Simulation summary

the aqueous cleavage of the Ge-Cl bond of Ge(OH)3-Cl by HF with H3O⁺, 3 further explicit waters, etchant at 1 mol/L, its parts already together, associative path by PBE0-D3(BJ)/SMD//B3LYP-D4 (remark: this method missed its lab check) => ΔG‡ at 25 °C (maximum rise in G from the reactants or any prior minimum) 46.3 kJ mol⁻¹, base-10 logarithm of the per-bond Eyring rate in s⁻¹ at 25 °C and a pre-associated etchant concentration of 1 mol L⁻¹ 4.7
Ge–Si bond cleavage in Ge(OH)3-SiH3 (a cluster model of SiGe) by HF in aqueous solution, microsolvated by 3 extra waters, 1 mol/L etchant, associative route, not the most favorable path found by ωB97M-V/SMD//B3LYP-D4 (remark: this method missed its lab check; ωB97M-V's barriers for Ge and SiGe are far above those from measured etch rates) => ΔG‡ at 25 °C (maximum rise in G from the reactants or any prior minimum) 172.4 kJ mol⁻¹
Si–Si bond oxidation in Si(SiH3)2(OH)-SiH3 (Si cluster model) by aqueous HO2⁻, oxidation via a stepwise pathway, no additional explicit solvent water, etchant at 1 M by r²SCAN-D4/SMD//B3LYP-D4 (remark: this method missed its lab check; with so few waters the separated reactants lie too high, so the etchant seems too reactive) => ΔG‡ at 25 °C (maximum rise in G from the reactants or any prior minimum) 46.4 kJ mol⁻¹, per-bond log10 TST rate (rate in s⁻¹) for 1 M etchant at T = 25 °C 4.7
aqueous cleavage of the Sn-O bond of Sn(OH)3-OSn(OH)2CH3 (a cluster model of a tin-oxo resist) by acid hydrolysis with H3O⁺, with 3 extra water molecules treated explicitly, 1 mol L⁻¹ etchant, via hydrolysis by LC-ωPBE-D3(BJ)/SMD//B3LYP-D4 (remark: this method missed its lab check; the metal has fewer neighbors than in many solids, so may react far more easily than its film; the metal may hold too few waters; ωB97M-V's barriers on metals are below measured ones; forms with a further bridge, which can be much lower, were left out) => ΔG‡ at 25 °C (maximum rise in G from the reactants or any prior minimum) 58.1 kJ mol⁻¹, per-bond log10 TST rate (rate in s⁻¹) for 1 M etchant at T = 25 °C 2.6
Si–N bond cleavage by aqueous OH⁻ in the silicon nitride cluster model Si(NHSiH3)(NH2)2-NHSiH3, microsolvated by 3 extra waters, 1 mol/L etchant, associative route, not the most favorable path found by PBE0-D3(BJ)/SMD//B3LYP-D4 (remark: this method missed its lab check; ωB97M-V's Si-N barriers are far below those from measured etch rates) => ΔG‡ at 25 °C (maximum rise in G from the reactants or any prior minimum) 61.6 kJ mol⁻¹
aqueous cleavage of the In-O bond of [In(OH)3-OSi(OH)3]⁻ (a cluster model of a silicate of In) by HF with H3O⁺, reactants plus 3 explicit H2O, preformed etchant complex conc. 1 M, incoming group attaches to the metal first by PBE0-D3(BJ)/SMD//B3LYP-D4 (remark: this method missed its lab check; the metal has fewer neighbors than in many solids, so may react far more easily than its film; the metal may hold too few waters; ωB97M-V's barriers on metals are below measured ones; forms with a further bridge, which can be much lower, were left out) => ΔG‡ at 25 °C (maximum rise in G from the reactants or any prior minimum) 28.4 kJ mol⁻¹, base-10 logarithm of the per-bond Eyring rate in s⁻¹ at 25 °C and a pre-associated etchant concentration of 1 mol L⁻¹ 7.8
aqueous cleavage of the B-O bond of [B(OH)F2-OSiH3]⁻ (a cluster model of borosilicate glass) by water, 3 further explicit waters, in pure water, an alternative to the lowest path found, dissociative path by PBE0-D3(BJ)/SMD//B3LYP-D4 (remark: this method missed its lab check; rough, as a constrained structure stands in for a saddle) => ΔG‡ at 25 °C (maximum rise in G from the reactants or any prior minimum) 103.3 kJ mol⁻¹
aqueous-phase Si–O bond cleavage by H2O in a Si(OSiH3)(CH3)2-OSiH3 cluster model of low-k organosilicate glass, +3 explicit H2O, pure H2O, associative by ωB97M-V/SMD//B3LYP-D4 (remark: this method missed its lab check) => ΔG‡ at 25 °C (maximum rise in G from the reactants or any prior minimum) 129.4 kJ mol⁻¹, log10(k_Eyring/s⁻¹) per bond at 25 °C in pure water -9.9